First-principles data

With r2SCAN+rVV10, we obtain for initially bare ZrO₂(-111) (monoclinic phase) + 1.5 HBr/nm² adsorbed (1.33 nm² supercell) (remark: from a provisional projection) an initial mean ICOHP of intact O–Zr backbonds, surface O later bonded to 1 added H of -6.47 eV and a back-bond strength as mean ICOHP after modification, intact O–Zr bonds of surface O bonded to 1 added H of -3.95 eV.